formula, system, functional, remark, work function with the adsorbate present [eV]
clean NiAl(110), "intact adsorbed PCl3, coverage 1.08 per nm²", r2SCAN on r2SCAN+rVV10 geometries, "at best metastable, as a reacted form is lower", 4.77
pristine Ru(0001), "intact adsorbed GaCl3, coverage 0.99 per nm²", r2SCAN on r2SCAN+rVV10 geometries, "at best metastable, as a reacted form is lower", 4.98
clean (001) face of TiSi2 in the C54 structure, "reacted NO (split into N (on Si and Ti) and O (on Si and Ti)), coverage 0.64 per nm²", r2SCAN on r2SCAN+rVV10 geometries, "the thin slab distorts; the surface is metastable, as it has a lower form; other products may be lower", 3.85
clean NiSi(010) slab (Miller indices referred to the Pnma cell with b shortest), "reacted SiHCl3 (split into Cl2HSi (on Ni and Si) and Cl (on Si)), coverage 0.89 per nm²", r2SCAN on r2SCAN+rVV10 geometries, "the thin slab distorts; the surface is metastable, as it has a lower form; other products may be lower", 4.82
pristine Mo(110), "reacted MeSH (split into CH3S (on Mo) and H (on Mo)), coverage 0.89 per nm²", r2SCAN on r2SCAN+rVV10 geometries, other products may be lower, 3.98
"CoSi2(111) (bare, Si-Co-Si termination)", "intact adsorbed SiH2(NMe2)2, coverage 0.91 per nm²", r2SCAN on r2SCAN+rVV10 geometries, "partly dissociated, with a bond stretched by over 18%", 4.03
clean RuAl(110), "intact adsorbed GaMe3, coverage 1.00 per nm²", r2SCAN on r2SCAN+rVV10 geometries, "at best metastable, as a reacted form is lower", 4.38
clean TiN(100), "intact adsorbed BuOH, coverage 0.86 per nm²", r2SCAN on r2SCAN+rVV10 geometries, -, 2.21